Computed values

At the r2SCAN level, SrLaSi₂ in Cmcm shows a phonon-limited resistivity at 300 K of 46 μΩ cm.
At the PBEsol level, MgPt5P in P4/mmm shows a phonon-limited resistivity at 300 K of 15 μΩ cm.
According to PBEsol, PdAlO₂ in R3̄m has a phonon-limited resistivity at 300 K of 3 μΩ cm.
At the PBEsol level, HfAuAg₂ in I4/mmm shows a phonon-limited resistivity at 300 K of 28 μΩ cm.
According to r2SCAN, Ti₄Mo in C2/m (remark: doubtful) has a phonon-limited resistivity at 300 K of 80 μΩ cm. When Ti0.8Mo0.2 (alloy, Im-3m) is measured, the resistivity is 118 μΩ cm (298 K).
At the PBEsol level, Pd₅CdSe in P4/mmm shows a phonon-limited resistivity at 300 K of 21 μΩ cm.
According to PBEsol, RhPt3 in Pm-3m has a phonon-limited resistivity at 300 K of 8 μΩ cm.
At the PBEsol level, SrMgZrPt₂ in I4̄m2 (on the lattice of SrMgTiPt2) shows a phonon-limited resistivity at 300 K of 53 μΩ cm.
At the PBEsol level, TiHfCAs in P6̄m2 shows a phonon-limited resistivity at 300 K of 46 μΩ cm.
At the PBEsol level, Hf4SeS in P-6m2 shows a phonon-limited resistivity at 300 K of 55 μΩ cm.
At the r2SCAN level, TiCu₂Al in P4mm shows a phonon-limited resistivity at 300 K of 21 μΩ cm.
According to r2SCAN, TaMoIr2 in Pmmm has a phonon-limited resistivity at 300 K of 12 μΩ cm.
At the PBEsol level, Li₂CdIn in F4̄3m (on the lattice of Li2IrIn) shows a phonon-limited resistivity at 300 K of 5 μΩ cm.
At the PBEsol level, NbRuRhCu in Pmmm shows a phonon-limited resistivity at 300 K of 26 μΩ cm.
At the r2SCAN level, Li2AgIn in F-43m shows a phonon-limited resistivity at 300 K of 8 μΩ cm.
At the PBEsol level, LaRhIn5 in P4/mmm shows a phonon-limited resistivity at 300 K of 13 μΩ cm.
At the r2SCAN level, BaSrPdGa in R3m shows a phonon-limited resistivity at 300 K of 84 μΩ cm.
At the PBEsol level, In₅Sn in Cmmm shows a phonon-limited resistivity at 300 K of 14 μΩ cm.
According to PBEsol, SrCaAuAg in Amm2 has a phonon-limited resistivity at 300 K of 15 μΩ cm.
At the r2SCAN level, ScHfP2 in I41/amd shows a phonon-limited resistivity at 300 K of 19 μΩ cm.
At the PBEsol level, CaNi₂As₂ in I4/mmm shows a phonon-limited resistivity at 300 K of 22 μΩ cm.
At the PBEsol level, TiRuCu2 in P4/mmm shows a phonon-limited resistivity at 300 K of 14 μΩ cm.
According to r2SCAN, AuPt3 in Pmmm has a phonon-limited resistivity at 300 K of 13 μΩ cm.
According to r2SCAN, La2AlSi in Pmc21 has a phonon-limited resistivity at 300 K of 103 μΩ cm.
At the PBEsol level, Ni₂Cu₃Al₃ in P6̄2m shows a phonon-limited resistivity at 300 K of 8 μΩ cm.
According to PBEsol, SnCu in Cmcm has a phonon-limited resistivity at 300 K of 7 μΩ cm.
At the r2SCAN level, Zr₂PtPd in Cmmm (on the lattice of Ti2PtPd) shows a phonon-limited resistivity at 300 K of 11 μΩ cm.
According to r2SCAN, Zr₃C₂N in I4/mmm has a phonon-limited resistivity at 300 K of 16 μΩ cm.
At the PBEsol level, HfNbIr4Zn2 in P4/mmm shows a phonon-limited resistivity at 300 K of 9 μΩ cm.
According to PBEsol, CaAg₂ in Imma has a phonon-limited resistivity at 300 K of 7 μΩ cm.
According to r2SCAN, Ti4AuSiN2 in P-6m2 has a phonon-limited resistivity at 300 K of 34 μΩ cm.
At the PBEsol level, Y₃PdNiCuAl₃ in P6̄ shows a phonon-limited resistivity at 300 K of 40 μΩ cm.